DFT results

1. Bi2Y3Se (P-3m1, No. 164): r²SCAN+rVV10 cell volume per atom 28.5 Å³ per atom
2. BaCuScS3 (Cmcm), elements: metals: r²SCAN E_form of the lowest-energy stoichiometric antisite pair 2.34 eV
3. AlPtY (Pnma, No. 62), (210) slab: r²SCAN surface energy γ 1.38 J/m^2
4. Ir2BeGa (Fm-3m), element: Be: r²SCAN, harmonic min ω_opt(Γ) (r2SCAN, < 0 if imaginary) 160 1/cm, maximum Γ-point phonon frequency ω_max (r²SCAN, no non-analytic term correction) 349 1/cm, r2SCAN frequency of the softest cell-doubling mode (imaginary shown as negative) 97 1/cm, r2SCAN imaginary soft-mode frequency (most negative value, 0 if none) 0 1/cm, maximum phonon frequency (r2SCAN) 396 1/cm, r²SCAN mean phonon frequency 209 1/cm
5. LuKTe2 (R-3m, No. 166): r²SCAN+rVV10 calculated density 5.78 g/cm³, energy relative to competing phases -154 meV per atom, cohesive energy of the solid 4.20 eV per atom
6. Cu4YCaSi4 (P4/mmm, No. 123): r²SCAN net spin moment 0.00 μB per atom
7. InY3O6 (R-3, No. 148), (12-32) slab: r²SCAN surface energy γ 1.47 J/m^2
8. Ti3O4 (I4/mmm, No. 139): GGA-PBEsol shear elastic modulus 128 GPa, Young's modulus 326 GPa
9. In7Pt4La3 (C2/m, No. 12), (001) slab: r²SCAN (remark: on (001), O next to La, H to La and Pt) activation barrier E_a for H2O(ads) dissociation calculated with the r2SCAN functional 0.12 eV, r²SCAN transition state energy for dissociative chemisorption of H2O -0.837 eV
10. CoAl4 (Imma), (011) surface, no spin: r²SCAN electron work function 3.83 eV
11. CdGeN2 (Pna21): a calculation of effective masses (r²SCAN on HSE06's structure, without spin-orbit coupling) electron density-of-states effective mass 0.16 m_0, hole density-of-states effective mass 4.71 m_0, avg. m_h* 1.51 m_0, smallest splitting between the lowest and next conduction bands near the conduction band minimum 2.95 eV, m*_e along the lightest axis 0.16 m_0, electron effective mass in the heaviest direction 0.17 m_0
12. Al6TaHf (P4/mmm, No. 123), (111) slab: r²SCAN surface energy γ 1.88 J/m^2
13. GaV3O9 (C2/c): HSE E_form -2.30 eV per atom
14. SnGaInO5 (P2/m, No. 10): the study of doping limits (r²SCAN, against HSE06's band edges) n-type pinning energy below the CBM -0.17 eV, lowest Fermi level attainable by p-type doping, referenced to the VBM 2.46 eV
15. Nb2In (I4/mmm): r²SCAN K_0 142 GPa
16. Sc3MgPt2 (Pmc21), neutral Pt vacancy: r²SCAN ΔM_tot per vacancy 0.00 μ_B
17. cubic Laves phase Mg2La, (311) slab: r²SCAN electron work function 3.26 eV
18. FeCu4Ge2S7 (C2, No. 5): r²SCAN max. atomic moment 3.20 μ_B, saturation magnetization 0.00 T, magnetic energy difference ΔE = E_other − E_FM (lowest-energy other order) -6 meV per magnetic atom
19. Zn26MgS27 (F-43m, No. 216): r²SCANh cell volume per atom 19.7 Å³ per atom
20. BiGeTe3 (R-3, No. 148): r²SCAN+rVV10 electron density-of-states effective mass 0.14 m_0, hole density-of-states effective mass 0.91 m_0, smallest splitting between the lowest and next conduction bands near the conduction band minimum 0.86 eV, m*_e along the lightest axis 0.11 m_0, electron effective mass in the heaviest direction 0.34 m_0, splitting between the spin-up and spin-down conduction band minima 0.00 eV
21. CrGe3S8F48 (C2/m, No. 12): r²SCAN+rVV10 calculated density 2.87 g/cm³, energy relative to competing phases 24 meV per atom, cohesive energy of the solid 3.49 eV per atom
22. Zn2MgSe3 (Cc, No. 9): r²SCAN+rVV10 percentage area of the main crystallographic form in the equilibrium habit 33 %, equilibrium morphology sphericity 0.905
23. Ti2PbO6 (C2/m, No. 12): r²SCAN (on a learned potential's structures, which DFT didn't relax again where its forces were small, with any size correction from that potential's own relaxations) oxygen vacancy migration energy for three-dimensional diffusion 1.95 eV
24. InGeTe3 (R-3, No. 148): r²SCAN+rVV10 K_0 27 GPa